Calculated properties

Crystal; Symmetry; Theory; Result
zinc manganite; I4_1/amd, tetragonal; r²SCAN; "epitaxial strain on iron (001) at the optimal symmetry-conserving lattice match 0.6 %; smallest commensurate supercell area on Fe(001) with at most 2% strain 33 Å²; lattice mismatch strain with Fe(001) for the best simple match that retains symmetry 0.6 %; strain ε at the optimal simple lattice match with Fe(001) 0.6 %"
tetragonal spinel lithium manganese oxide; -; r²SCAN; "epitaxial strain on iron (001) at the optimal symmetry-conserving lattice match 2.8 %; smallest commensurate supercell area on Fe(001) with at most 2% strain 140 Å²; lattice mismatch strain with Fe(001) for the best simple match that retains symmetry 2.8 %; strain ε at the optimal simple lattice match with Fe(001) 2.8 %"
Ca1 Mn2 Si2 Y1; P4mm, tetragonal; r²SCAN; "epitaxial strain on iron (001) at the optimal symmetry-conserving lattice match 0.9 %; smallest commensurate supercell area on Fe(001) with at most 2% strain 16 Å²; lattice mismatch strain with Fe(001) for the best simple match that retains symmetry 0.9 %; strain ε at the optimal simple lattice match with Fe(001) 0.9 %"
As2 Fe2 Ra1; I4/mmm, tetragonal; r²SCAN; "epitaxial strain on iron (001) at the optimal symmetry-conserving lattice match 0.7 %; smallest commensurate supercell area on Fe(001) with at most 2% strain 16 Å²; strain ε at the optimal simple lattice match with Fe(001) 0.7 %"
Mn1 Si1 Y1; P4/nmm, tetragonal; r²SCAN; "epitaxial strain on iron (001) at the optimal symmetry-conserving lattice match 0.7 %; smallest commensurate supercell area on Fe(001) with at most 2% strain 16 Å²; lattice mismatch strain with Fe(001) for the best simple match that retains symmetry 0.7 %; strain ε at the optimal simple lattice match with Fe(001) 0.7 %"
Li1 Mn2 Si2 Y1; P4mm, tetragonal; r²SCAN; "epitaxial strain on iron (001) at the optimal symmetry-conserving lattice match 0.8 %; smallest commensurate supercell area on Fe(001) with at most 2% strain 16 Å²; lattice mismatch strain with Fe(001) for the best simple match that retains symmetry 0.8 %; strain ε at the optimal simple lattice match with Fe(001) 0.8 %"
Co2MnSe3; I-4m2; r²SCAN; "epitaxial strain on iron (001) at the optimal symmetry-conserving lattice match 2.2 %; smallest commensurate supercell area on Fe(001) with at most 2% strain 123 Å²; lattice mismatch strain with Fe(001) for the best simple match that retains symmetry 2.2 %; strain ε at the optimal simple lattice match with Fe(001) 2.2 %"
K1 Mn1 Te2; I-4m2, tetragonal; r²SCAN; "epitaxial strain on iron (001) at the optimal symmetry-conserving lattice match 5.1 %; smallest commensurate supercell area on Fe(001) with at most 2% strain 74 Å²; strain ε at the optimal simple lattice match with Fe(001) 5.1 %"
Ca1 Mg1 Mn2 Si2; P4mm, tetragonal; r²SCAN; "epitaxial strain on iron (001) at the optimal symmetry-conserving lattice match 0.4 %; smallest commensurate supercell area on Fe(001) with at most 2% strain 16 Å²; lattice mismatch strain with Fe(001) for the best simple match that retains symmetry 0.4 %; strain ε at the optimal simple lattice match with Fe(001) 0.4 %"